[optB88-vdW on rev-vdW-DF2 geometries] bare Co(0001) substrate, ordered monolayer of the sulfonic acid C18H38O3S (R-SO3H → RSO3* + ½ H2, R = octadecyl), molecules packed at 3.17 per nm², 1 to a cell (remark: not checked against measurements; uncertain by about 0.2 μB): ΔM_spin of the FM slab upon adsorption = 0.0 μB per molecule